[r2SCAN meta-GGA] In-Ga-Zn oxide (amorphous, 2:2:1 metal atomic ratio), 13 non-hydroxyl O atoms (those within 4 Å of the defect) at interstitial H (charge +1; as a hydroxyl; nearest metals In at 2.5 Å, In at 2.7 Å, In at 2.7 Å, In at 2.7 Å and Zn at 2.7 Å) (remark: not checked against measurements; a learned potential made the glass; includes a lasting rearrangement of the glass; without the cell's charged background, about 0.2 eV higher per unit of positive charge): mean initial-state O 1s binding-energy shift (relative to the same atoms without the defect) = -0.01 eV
[HISS] alpha-quartz SiO2 (#154), vacancy-S pair (VO–SO), net spin 0 μB at charge 0 and 1 μB at charge -1 (remark: the same atoms are lower as another defect): mass-weighted displacement ΔQ between the charge states (0/-1) = 4.49 amu^½ Å, largest displacement of an atom between the charge states (0/-1) = 0.42 Å
[r2SCAN+rVV10] hydrogen-terminated germanium (110) with one Ge-H bond per top-layer atom, etch step (*Ge)(*GeH)2GeH + H2O(g) + NH3(g) → (*Ge)(*GeH)2Ge(OH) + H2(g) + NH3(g) (H2O replacing H, with NH3 as the proton's relay), 1.36 nm² cell: change in the cell's outward dipole (at the transition state, from the surface before the step) = 0.71 e Å, Hirshfeld charge of the reacting Ge atom (at the transition state) = 0.16 e, Hirshfeld charge of the reacting O atom (at the transition state) = -0.30 e, Hirshfeld charge of the reacting N atom (at the transition state) = -0.10 e, change in the cell's outward dipole (after the step, with any gaseous product gone, from the surface before the step) = -0.12 e Å
[scalar-relativistic Hartree-Fock] Ar + Kr system (two neutral atoms in free space), lowest electronic state found, head-on collision, by centre-of-mass energy (remark: the same calculation in r2SCAN missed its lab check on noble gases' repulsion below 80 eV): distance of closest approach (at 1 eV) = 2.625 Å, distance of closest approach (at 3 eV) = 2.281 Å, distance of closest approach (at 10 eV) = 1.885 Å, distance of closest approach (at 30 eV) = 1.490 Å, distance of closest approach (at 100 eV) = 1.092 Å, distance of closest approach (at 300 eV) = 0.800 Å
[optB88-vdW//rev-vdW-DF2] SiH3F_ad → SiH3_ad + F_ad on RhSi(011) (MnP-type, Si-terminated, axes b < a < c) (remark: the same calculation in rev-vdW-DF2 missed its lab check; only an estimate, as no saddle converged): activation barrier from the adsorbed reactant = 0.18 eV, energy of the transition state relative to the gas-phase reactant = -0.39 eV
[r2SCAN on r2SCAN+rVV10 geometries] hydrogenated amorphous carbon (a-C:H) with 36% H (modelled as C96H54), reaction C=C + HF → C(F)-CH of one molecule with one C=C bond, at one 1.34 Å bond picked as typical, with the attacked C bonded to 3 C, and the double bond's other C to 1 H and 2 C at angles of 118° and 118° to the bond (remark: the same calculation in r2SCAN+rVV10 missed its lab check on reaction energies; the glass is a bond-switching model): reaction energy (from the free gas and the empty glass, negative if favourable) = 0.15 eV
[PBE0-D4//rev-vdW-DF2] gaseous CuC9H20N3 in the saturated vapor over solid Cu2(iPr-guan)2, molecular crystal, space group C2221, 2 formula units per primitive cell (remark: the same calculation in rev-vdW-DF2 missed its lab check on differences between like compounds; melting and decomposition are ignored; this method overstates metal-organics' vapor pressures, on average over tenfold): mole fraction (at the temperature where the vapor pressure is 1 Torr) = 1.5e-23
[ωB97X-D3(BJ)] gaseous SiCl2(NHtBu), name: (tert-butylamido)dichlorosilicon: Hirshfeld charge on the Si atom = 0.29 e, least positive Hirshfeld charge on one Cl atom = -0.14 e, most positive Hirshfeld charge on one Cl atom = -0.13 e, Hirshfeld charge on the tert-butylamido ligand = -0.02 e, Hirshfeld spin population on the Si atom = 0.65, lowest Hirshfeld spin population on one Cl atom = 0.09
[TASK] O vacancy near the interface of amorphous Al2O3 on the (001) surface of bixbyite In2O3, 1.9 Å into the amorphous Al2O3 from interface 2, at a site bonded to 3 Al (remark: one site in one model; one charge is only metastable; a lower structure may be missing; the same calculation in HSE06 missed its lab check): transition level above valence band of bixbyite In2O3 (+2/+1) = 4.49 eV, transition level above valence band of bixbyite In2O3 (+2/0) = 3.95 eV
[LAK on r2SCAN geometries] low-density a-InGaZnO4 (ρ = 4.75 g/cm³), O atom (bonded to 2 In, 1 Ga and 1 Zn; 3.34 Å from the defect) at interstitial H (charge -1; as H on metal; nearest metals In at 1.8 Å, Ga at 2.8 Å, In at 3.1 Å, In at 3.1 Å and Zn at 3.2 Å) (remark: such values missed their lab check; a learned potential made the glass; usually not the lowest form at this charge): quadrupole coupling C_Q of ¹⁷O = -2.36 MHz
[r2SCAN meta-GGA] a-InGaZnO (In:Ga:Zn = 1:3:6) with one O atom replaced by Cl, at an O site originally bonded to Ga at 1.85 Å, Zn at 1.96 Å, Zn at 2.05 Å, In at 2.63 Å, Fermi level at the conduction band minimum, against ½Cl2 and ½O2 (remark: a learned potential made the glass; not checked against measurements; one site in one model; in a larger cell the conduction band may take its electrons): formation energy (charge -1) = 3.34 eV
[r2SCAN-D4//ωB97X-D3(BJ)] gas-phase oxidative addition of Si2H6 to Rh(CH2CHCH2)(CO)2 to form Rh(CH2CHCH2)(SiH3)2(CO)2 (remark: the same calculation in ωB97M-V missed its lab check on activation energies): activation enthalpy at 298 K (from separated reactants, singlet path) = 25.8 kJ/mol
[r2SCAN meta-GGA] heavily arsenic-doped 3C-SiC (F-43m) with 1.56% carbon-site substitution (7.6×10²⁰ cm⁻³), periodic array of neutral dopants, at the undoped r2SCAN lattice, no spin-orbit coupling (remark: not checked against measurements): band velocity relative to the undoped band's (corrected for the array's band folding, at the Fermi surface) = 1.01, spectral weight kept by the unfolded band (at the Fermi surface) = 92 %, share of the band on As (at the Fermi surface) = 1.8 %, share of the band on the replaced atom before doping (at the Fermi surface) = 0.4 %
[r2SCAN+rVV10] single Mo adatom on the Mo_0.75Si_0.25 surface alloy on Mo(110) (alloyed in the top layer only) (remark: the added element's arrangement is assumed): distance to the nearest Mo atom (at the easiest hop's saddle) = 2.31 Å, height above the clean surface's outermost atom (at the easiest hop's saddle) = 1.79 Å, Bader charge (at the easiest hop's saddle) = 0.01 e, magnitude of its Hirshfeld spin moment (at the easiest hop's saddle) = 0.00 μB
[r2SCAN+rVV10] one Ir atom on a free-standing 1H-MoTe2 sheet with an isolated Mo vacancy (remark: not checked against measurements; a trap on the path costs more to leave; leaving the opening costs more): barrier to pass through the sheet from where it lands = 0.59 eV
[r2SCAN meta-GGA] zinc selenide ZnSe (#216), vacancy-type Frank partial dislocation, Burgers vector 1/3⟨111⟩, line along ⟨110⟩, fault plane (111), lowest core structure found, dipole array with cores 17 Å apart (remark: not checked against measurements): shortest Zn-Se bond (at the Zn core) = 2.36 Å, longest Zn-Se bond (at the Zn core) = 2.70 Å, shortest Zn-Zn bond (at the Zn core) = 2.48 Å, longest Zn-Zn bond (at the Zn core) = 2.50 Å
[CCSD(T)//ωB97X-D3(BJ)] gaseous Co(CO)3, name: tricarbonylcobalt (remark: spin-contaminated): vertical ionization energy = 7.94 eV
[CCSD(T)//PBE0-D3(BJ)] gas-phase reaction CoCl2(tmeda) → CoCl(tmeda) + Cl, tmeda: tetramethylethylenediamine (remark: the program warned about an electronic state): bond dissociation enthalpy at 298 K = 418.7 kJ/mol
[transition-state theory on r2SCAN+rVV10] clean copper (111) surface, reaction Hf(NMe2)4 → Hf(NMe2)3* + NMe2* (Hf(NMe2)4 = tetrakis(dimethylamido)hafnium) at a full inhibitor layer of 1,3-dimethylimidazol-2-ylidene (bound by IMe → C5H7N2* + ½ H2; 3.4 per nm²), less one molecule per cell,, 1.48 nm² cell, gas at 10 Pa (remark: not checked against measurements; the inhibitors move aside, over an unknown barrier; with estimated vibrations): log10 of the prefactor of the reaction from the adsorbed state in s⁻¹ (250 °C) = 9.9, log10 of the rate constant of the reaction from the adsorbed state in s⁻¹ (250 °C) = -15.9
[r2SCAN+rVV10] orthorhombic (Pca2_1) ZrO2(111) ferroelectric capacitor with Ru(0001) electrodes at zero bias, 6 cation planes thick, hcp Ru strained to fit the film, abrupt single-domain model, polarization counted from cubic fluorite, polarized from bottom to top, with one O vacancy in the outermost layer at the bottom interface, one per 46 Å², neutral cell (remark: not checked against measurements): vacancy formation energy (relative to O2 at 0 K, uncorrected) = 3.78 eV, number of electrons that the defect gives the bottom electrode's own atoms (Bader) = 0.86, number of electrons that the defect gives the top electrode's own atoms (Bader) = 0.02
[r2SCAN meta-GGA] Al3Lu(111) surface Al vacancy (L12, Al/Lu-terminated), ideal cut (remark: this method missed its lab check on pure metals' adatoms; this ideal face wouldn't be stable in equilibrium): migration barrier = 1.22 eV, activation energy of diffusion, formation plus migration (stoichiometric crystal at 300 °C) = 1.93 eV, migration barrier counted from the lowest metastable state on its path = 1.04 eV
[r2SCAN meta-GGA] Ir-Al compound IrAl (#221), V_Al–P complex, P next to 8 Ir and 6 Al (remark: the real crystal is probably full of vacancies, unlike this ideal one): vibrational energy ħω of P in the fixed host (lowest of three modes) = 19 meV, vibrational energy ħω of P in the fixed host (middle of three modes) = 19 meV, vibrational energy ħω of P in the fixed host (highest of three modes) = 19 meV
[ωB97X-D3(BJ)] gaseous BF(NH3), name: amminefluoroboron: zero-point energy = 1.075 eV, lowest harmonic wavenumber = 84 cm-1, highest harmonic wavenumber = 3634 cm-1
[optB88-vdW//r2SCAN+rVV10] clean tungsten (110) surface, bis(cyclopentadienyl)dimethylhafnium adsorbed on a full inhibitor layer of aniline (bound by aniline → C6H6N* + ½ H2; 2.0 per nm²), less one molecule per cell,, 1.48 nm² cell (remark: not checked against measurements): molecular adsorption energy (negative if bound) = -1.43 eV
[r2SCAN+rVV10] SiH3 adsorbed on bare Ru(0001), coverage 0.99 per nm², intact (remark: at best metastable, as a reacted form is lower in r2SCAN+rVV10): net Bader charge on the adsorbate = 0.14 e, work function change on adsorption = -0.14 eV, magnitude of the adsorbate's Hirshfeld spin moment = 0.00 μB
[PBE0-D3(BJ)//ωB97X-D3(BJ)] removal of one hydrogen atom from an isolated TeH(CF3) molecule to leave Te(CF3) (remark: not checked against measurements): bond dissociation energy at 0 K = 2.68 eV
[scalar-relativistic CCSD(T)] Be + Cd system (two neutral atoms in free space), lowest electronic state found, relative to the separate atoms (remark: not checked against measurements): interaction energy (0.4 Å apart) = 775.9 eV, interaction energy (0.45 Å apart) = 566.5 eV, interaction energy (0.5 Å apart) = 426.1 eV, interaction energy (0.6 Å apart) = 256.0 eV, interaction energy (0.8 Å apart) = 96.47 eV, interaction energy (0.9 Å apart) = 60.52 eV
[r2SCAN+rVV10] Si impurity replacing Zr at the 180° DW on (010) in the polar o-phase (Pca2_1) of ZrO2, with the tetragonal pattern kept and the polar layers in register, charge 0, defect at (0, 0, 0) of the non-polar parent's cell, one defect per 54 Å² of wall, wall moving with oxygen staying in its cation tetrahedron (remark: not checked against measurements): barrier for the same area of wall without the defect = 0.096 eV
[HSE06 hybrid DFT] hexagonal GaN, Ga-on-N antisite defect (GaN), net spin 0 μB at charge +4 and 1 μB at charge +3 (remark: one charge is never the lowest (negative U); such barriers missed their lab check, and real ones can be far lower): Marcus capture barrier (electron capture at charge +4) = 0.76 eV, classical capture barrier from the configuration-coordinate curves (hole capture at charge +3) = 0.05 eV, Marcus capture barrier (hole capture at charge +3) = 0.03 eV
[rev-vdW-DF2] C adatom on free-standing monolayer h-BN (remark: such values missed their lab check): transition level above valence band (+1/0) = 0.12 eV, transition level relative to the vacuum level (+1/0) = -5.85 eV, transition level above valence band (0/-1) = 2.52 eV, transition level relative to the vacuum level (0/-1) = -3.45 eV, transition level above valence band (-1/-2) = 4.68 eV, transition level relative to the vacuum level (-1/-2) = -1.29 eV
[rev-vdW-DF2] substitutional Se on the S site in freestanding 1T-ZrS2 monolayer (remark: not checked against measurements): formation energy when neutral (from solid Se and α-S) = 0.41 eV
[r2SCAN meta-GGA] TiAl (P4/mmm), F trapped at a vacancy of Al, F next to 4 Ti, including the vacancy's formation, F taken from F2 gas, removed Al referred to the pure element (remark: not checked against measurements; run without spin, though r2SCAN would give the crystal moments): solution energy (without zero-point energy) = -1.01 eV, solution energy (with zero-point energy) = -0.99 eV